Simulation summary

crystal  symmetry  functional  remark  ΔHf [eV per atom]
SrIn2  No. 191  DFT (LDA)  doubtful: it relaxed to a cell whose proportions differ from the given one's by over 8%  -0.53
Au2InSn  No. 123  DFT-PBEsol  -  -0.08